{"formula": "As2S3", "case": "sheet, +2% uniaxial strain in its plane, at right angles to a shortest lattice vector", "xc": "PBE+D4", "ionization potential [eV]": 5.74}
{"formula": "trigonal GaAl5N6", "sg": "P31m, no. 157", "xc": "PBEsol", "lattice constant a [Å]": 5.409, "unit-cell edge length c [Å]": 5.025, "mass density [g/cm^3]": 3.764, "average nearest-neighbor distance ⟨dNN⟩ [Å]": 1.895}